When orthorhombic Ag3 Au1 In8 (Ibam, #72) is calculated with DFT-HSE06, the density of states within about 0.4 eV of the Fermi energy is 0.321 states/eV per atom.

When the neutral Sn vacancy (9-fold site) in hexagonal Ir6 La1 Sn4 (P-6m2, #187) (33-atom simulation cell) is calculated with DFT-PBEsol, the density of states within about 0.4 eV of the Fermi energy is 0.654 states/eV per atom.

We ran DFT-r2SCAN on substitutional Sr on the La site in tetragonal Ag1 In5 La1 (P4/mmm, #123) (1-in-4 replacement) and found that its density of states within about 0.4 eV of the Fermi energy is 0.438 states/eV per atom.

We ran DFT-PBEsol on substitutional Zn on the Al site (next to 4 Rh and 4 Ru) in tetragonal Al4 Rh1 Ru3 (P4/mmm, #123) (1-in-16 replacement) and found that its density of states within about 0.4 eV of the Fermi energy is 0.613 states/eV per atom.

When substitutional Nb on the Si site in high-pressure clinoenstatite (MgSiO3) (1-in-8 replacement) is calculated with DFT-HSE06, the theoretical largest gap near EF is 3.522 eV, the theoretical energy separation between the highest filled and lowest empty states is 2.760 eV and the total spin moment ms of the cell is 1 Bohr magnetons. In the lab, undoped MgSiO3 (enstatite, Pbca) shows a band gap of 8.8 eV (300 K, normal-incidence specular reflectance).

When an orthorhombic Cd1 Sb2 Sr2(1 0 0) slab (Cmc21, #36) (slab thickness = 4.7 Å) is calculated with HISS, the theoretical Eg (direct) is 1.096 eV.

When a neutral Cu vacancy in NbCo4Cu (F-43m) (24-atom cell, from the pure elements) is calculated with DFT-r2SCAN, the formation energy is 1.88 eV.

When substitutional Co on the Ti site in half-Heusler TiPtGe (1-in-8 replacement) is calculated with LAK, the total spin moment ms of the cell is 5 Bohr magnetons and the largest atomic spin magnetic moment is 2.569 Bohr magnetons.

When a neutral Au-on-Rh antisite defect in tetragonal Au2 Rh1 Sc3 (P4/mmm, #123) (24 atoms per supercell, pure elements as reference) is calculated with DFT-PBEsol, the formation energy is 0.44 eV.

When substitutional N on the C site (site 1 of 3) in monoclinic C3 Ge1 Si12 (Cm, #8) (1-in-6 replacement) is calculated with DFT-r2SCAN (remark: doubtful: the cells may differ in a second way, such as a distortion that only some of them made, so their differences needn't come from the stated change), the density of states within about 0.4 eV of the Fermi energy is 0.093 states/eV per atom.

We ran MS-PBEl on an orthorhombic Hf1 Se1 Ti2(1 1 0) slab (Cmcm, #63) (slab thickness = 9.9 Å) and found that its electron work function is 3.18 eV.

When Mn substituting for Ti in corundum-type Ti2O3 (R-3c) (1 in 16) is calculated with HSE12s (remark: doubtful: the cells may be in different spin or electronic states, so their differences needn't come from the stated change), the density of states within about 0.4 eV of the Fermi energy is 0.000 states/eV per atom.

We ran DFT-PBEsol on a tetragonal Co1 Ni3 Pt1(1 1 0) slab (I4mm, #107) (slab thickness = 7.3 Å) and found that its surface formation energy is 2.44 J/m².

When substitutional P on the S site (site 2 of 4) in monoclinic S6 Sn3 Te2 Zr1 (Cm, #8) (1-in-12 replacement) is calculated with DFT-r2SCAN, the substitution energy E_sub is 1.44 eV.

When MoRh2Ni (Amm2) is calculated with DFT-PBEsol, the density of states within about 0.4 eV of the Fermi energy is 0.875 states/eV per atom.

When substitutional Zn on the Al site in tetragonal Al1 Ru4 Ta3 (P4/mmm, #123) (1-in-4 replacement) is calculated with DFT-r2SCAN, the density of states within about 0.4 eV of the Fermi energy is 0.552 states/eV per atom.

We ran DFT-HSE06 on the neutral Au vacancy in rhombohedral Au1 La2 Rh3 (R-3m, #166) (24 atoms per supercell, pure elements as reference) (remark: doubtful: it includes the strain energy of another functional's geometry) and found that its formation energy is 2.44 eV.

When substitutional Ga on the Zn site in trigonal Ir1 La1 Zn1 (P31m, #157) (1-in-9 replacement) is calculated with PET-OMat-S (machine-learned potential), the substitution energy E_sub is -0.53 eV.

We ran DFT-HSE06 on substitutional Ga on the Ge site (site 1 of 2) in tetragonal Au1 Ge5 Y8 (I-4, #82) (1-in-10 replacement) and found that its substitution energy E_sub is 1.14 eV.

When In5Ga3Te2Se4S2 (Pm) is calculated with PET-MAD-S 1.6+D3(BJ) (machine-learned potential), the bulk modulus B0 is 29 GPa.

When Ir5RhSn8 (P1) is calculated with SevenNet-0 (machine-learned potential), the formation energy from the elements is -0.34 eV per atom.

When monoclinic Cu1 S2 Se3 Y6 (C2/m, #12) is calculated with DFT-HSE06 (remark: doubtful: it includes the strain energy of another functional's geometry), the formation energy from the elements is -1.80 eV per atom.

When a neutral Y vacancy in Y2CuGeBi (P63/mmc) (30-atom cell, from the pure elements) is calculated with r2SCAN+SOC, the formation energy is 4.01 eV.

When a trigonal Ge1 Hg1 Se1(11-20) slab (P3m1, #156) (slab thickness = 9.8 Å) is calculated with WC (remark: doubtful: it includes the strain energy of another functional's geometry), the surface formation energy is 0.24 J/m².

We ran DFT-PBEsol on a (010) thin film of S2 Si1 (ca. 12 Å thick) and found that its ionisation energy is 6.63 eV.

When neutral interstitial H in monoclinic Hf3 N7 Zr4 (C2/m, #12) (42-atom simulation cell) is calculated with MGGAC, the density of states within about 0.4 eV of the Fermi energy is 0.302 states/eV per atom.

We ran optB88-vdW on rhombohedral Al1 As2 Ga4 P3 (R3m, #160) and found that its me* is 0.08 m0.

When hexagonal Al3 Rh1 (P63/mmc, #194) is calculated with r2SCAN+D3(BJ), the formation energy from the elements is -0.69 eV per atom.

We ran DFT (LDA) on substitutional C on the O site (site 3 of 3) in thortveitite-type In2Si2O7 (1-in-28 replacement) (remark: doubtful) and found that its theoretical largest gap near EF is 1.043 eV.

We ran PBEsol+SOC on SmMnSi (P4/nmm) and found that its net magnetic moment μ is 2.59 Bohr magnetons per atom.

We ran HISS on rhombohedral C4 Hf1 Nb1 Ta2 (R3m, #160) and found that its density of states within about 0.2 eV of the Fermi energy is 0.226 states/eV per atom.

We ran PET-OMat-S (machine-learned potential) on HfTi5Ni4Zn2 (I4/mmm) and found that its bulk modulus B0 is 137 GPa.